Computed values

At the DFT (PBEsol) level, InAl₂P₂As (space group #44) (lattice parameters set to GaAl₂P₂As values) shows a mean NN distance of 2.355 Å and an average nearest-neighbor distance at the 4-coordinate In site of 2.515 Å. According to DFT (PBEsol), ordered Ge₀.₂₅Si₀.₇₅C (space group #156) (+1.5% (0001) biaxial strain, out-of-plane dimension fixed) has a mean NN distance of 1.906 Å, a smallest first-neighbour distance of carbon of 1.883 Å and a longest C–neighbour distance in the first coordination sphere of 2.000 Å. According to DFT (PBE), PdAu₂InSn (space group #156) (lattice parameters set to CoAu₂InSn values) has a mean NN distance of 2.726 Å and an average nearest-neighbor distance at the 6-coordinate Pd site of 2.842 Å. At the DFT (PBE) level, Mg10TlGa (space group C2) (-4.5% biaxial strain in the (001) plane, other dimensions held) shows a mean NN distance of 3.003 Å, a smallest first-neighbour distance of gallium of 2.981 Å and a longest Ga–neighbour distance in the first coordination sphere of 3.117 Å. According to DFT (PBE), InGa4As5 (space group Imm2) (on the lattice of InGa4P5) has a mean NN distance of 2.403 Å and an average nearest-neighbor distance at the 4-coordinate As site of 2.425 Å. At the DFT (r2SCAN) level, In3Al3N5P (space group P3m1) (on the lattice of Ga3Al3N5P) shows a mean NN distance of 1.909 Å and a mean first-shell distance at the In site of 2.035 Å. At the DFT (PBE) level, Ga4PAs2Sb (space group Amm2) (+2% uniaxial strain along [010], other dimensions held) shows a mean NN distance of 2.483 Å, a smallest first-neighbour distance of antimony of 2.600 Å and a longest Sb–neighbour distance in the first coordination sphere of 2.649 Å. According to rev-vdW-DF2, ordered Sn₀.₃₇₅Ge₀.₆₂₅Se₀.₈₇₅Te₀.₁₂₅ (space group #6) (strained +5.4% in shear between [100] and [010]) has a mean NN distance of 2.647 Å, a smallest first-neighbour distance of selenium of 2.558 Å and a longest Se–neighbour distance in the first coordination sphere of 2.828 Å. At the DFT (PBEsol) level, AlIn₅As₆ (space group #8) ([010] axis strained by +2%, remaining dimensions unchanged) shows a mean NN distance of 2.572 Å, a smallest first-neighbour distance of indium of 2.622 Å and a longest In–neighbour distance in the first coordination sphere of 2.673 Å. According to DFT (PBE), ordered Hf₀.₂₅Zr₀.₅Ti₀.₂₅Si (space group #6) (+3% (001) biaxial strain, out-of-plane dimension fixed) has a mean NN distance of 2.633 Å, a smallest first-neighbour distance of titanium of 2.681 Å and a longest Ti–neighbour distance in the first coordination sphere of 2.896 Å. At the DFT (PBEsol) level, Sc₂GeSiO₇ (space group #8) (+1.6% (001) biaxial strain, out-of-plane dimension fixed) shows a mean NN distance of 1.764 Å, a smallest first-neighbour distance of silicon of 1.618 Å and a longest Si–neighbour distance in the first coordination sphere of 1.668 Å. At the rev-vdW-DF2 level, MoSeTe (space group #187) (strained +3.6% in shear between [112̄0] and [11̄00]) shows a mean NN distance of 2.629 Å, a smallest first-neighbour distance of molybdenum of 2.550 Å and a longest Mo–neighbour distance in the first coordination sphere of 2.729 Å. At the DFT (PBEsol) level, HgCd₂S₂Se (space group #156) (lattice parameters set to HgZn₂S₂Se values) shows a mean NN distance of 2.417 Å and an average nearest-neighbor distance at the 4-coordinate Cd site of 2.445 Å. At the DFT (PBEsol) level, ordered GaSb₀.₂₅P₀.₇₅ (space group #215) (lattice parameters set to Ga₄AsP₃ values) shows a mean NN distance of 2.360 Å and an average nearest-neighbor distance at the 4-coordinate Sb site of 2.504 Å. According to DFT (PBE), a sheet of Cd2BiI has a mean NN distance of 2.934 Å, an out-of-plane distance between the outermost atoms of 4.230 Å, a unit-cell parameter a of 4.934 Å and an average nearest-neighbor distance at the 4-coordinate Bi site of 2.865 Å. At the DFT (r2SCAN) level, berthierite (FeSb₂S₄) ([100] axis strained by -2.4%, remaining dimensions unchanged) (remark: doubtful) shows a mean NN distance of 2.360 Å, a smallest first-neighbour distance of sulfur of 2.241 Å and a longest S–neighbour distance in the first coordination sphere of 2.446 Å. According to DFT (PBE), TiSiO₄ (space group #164) (lattice parameters set to GeSiO₄ values) has a mean NN distance of 1.659 Å and an average nearest-neighbor distance at the 4-coordinate Ti site of 1.743 Å. According to PBE+D3(BJ), TiSn2S2Se4 (space group P3m1) (+2% uniaxial strain along [11-20], other dimensions held) has a mean NN distance of 2.617 Å, a smallest first-neighbour distance of sulfur of 2.580 Å and a longest S–neighbour distance in the first coordination sphere of 2.605 Å. According to DFT (PBEsol), a 2D form of HfMoS₄ (isotropic in-plane strain of +0.75%) has a mean NN distance of 2.441 Å, an out-of-plane distance between the outermost atoms of 3.145 Å, a smallest first-neighbour distance of sulfur of 2.415 Å and a longest S–neighbour distance in the first coordination sphere of 2.575 Å. According to DFT (PBE), a 2D form of TiSeTe (uniaxial strain of +2% parallel to the shortest primitive vector) has a mean NN distance of 2.624 Å, an out-of-plane distance between the outermost atoms of 3.257 Å, a smallest first-neighbour distance of titanium of 2.538 Å, a longest Ti–neighbour distance in the first coordination sphere of 2.817 Å and a resulting in-plane strain in the transverse direction of -0.476 %. At the r²SCAN+rVV10 level, HfPtSe4 (space group C2/m) (on the lattice of TiPtSe4) shows a mean NN distance of 2.554 Å and an average nearest-neighbor distance at the 6-coordinate Hf site of 2.638 Å. According to DFT (PBE), NaCl-type TmN (strained +1.2% in shear between [001] and [110]) has a mean NN distance of 2.413 Å, a smallest first-neighbour distance of nitrogen of 2.413 Å and a longest N–neighbour distance in the first coordination sphere of 2.413 Å. According to rev-vdW-DF2, Cr₄OS₃Cl₄ (space group #25) (lattice parameters set to Cr₄OS₃Br₄ values) has a mean NN distance of 2.310 Å and an average nearest-neighbor distance at the 2-coordinate Cl site of 2.376 Å. At the DFT (PBEsol) level, TiB (space group Pnma) (+3.38% shear strain between [001] and [010]) shows a mean NN distance of 2.049 Å, a smallest first-neighbour distance of boron of 1.785 Å and a longest B–neighbour distance in the first coordination sphere of 1.824 Å. At the PBE+D3(BJ) level, BiSbTe₃ (space group #160) (strained +3% in shear between [112̄0] and [11̄00]) shows a mean NN distance of 3.048 Å, a smallest first-neighbour distance of bismuth of 3.051 Å and a longest Bi–neighbour distance in the first coordination sphere of 3.249 Å. According to DFT (PBEsol), La₈O₈STe₃ (space group #123) (lattice parameters set to Lu₈O₈STe₃ values) has a mean NN distance of 2.441 Å and an average nearest-neighbor distance at the 4-coordinate La site of 2.257 Å. According to DFT (PBEsol), ordered Rb₀.₅Li₀.₅TaO₃ (space group #25) ([100] axis strained by +2%, remaining dimensions unchanged) has a mean NN distance of 2.030 Å, a smallest first-neighbour distance of lithium of 1.983 Å and a longest Li–neighbour distance in the first coordination sphere of 2.102 Å. According to DFT (PBEsol), SiO₂ (space group #136) (lattice parameters set to GeO₂ values) has a mean NN distance of 1.860 Å and an average nearest-neighbor distance at the 6-coordinate Si site of 1.891 Å. According to DFT (PBE), TiWO₅ (space group #31) (+1.5% (100) biaxial strain, out-of-plane dimension fixed) has a mean NN distance of 1.817 Å, a smallest first-neighbour distance of tungsten of 1.771 Å and a longest W–neighbour distance in the first coordination sphere of 2.207 Å. At the r²SCAN+D3(BJ) level, ordered NbW₀.₅Mo₀.₅Se₄ (space group #25) ([001] axis strained by -2.25%, remaining dimensions unchanged) shows a mean NN distance of 2.534 Å, a smallest first-neighbour distance of tungsten of 2.511 Å and a longest W–neighbour distance in the first coordination sphere of 2.550 Å. According to DFT (r2SCAN), Zr₃Mo₂Si₃ (space group #193) (lattice parameters set to Zr₃Ti₂Si₃ values) has a mean NN distance of 2.702 Å and an average nearest-neighbor distance at the 8-coordinate Mo site of 2.717 Å. At the DFT (PBE) level, a sheet of SnPt2S6 shows a mean NN distance of 2.422 Å, an out-of-plane distance between the outermost atoms of 2.822 Å, a unit-cell parameter a of 3.617 Å, a b-axis length of 18.70 Å and an average nearest-neighbor distance at the 3-coordinate S site of 2.466 Å.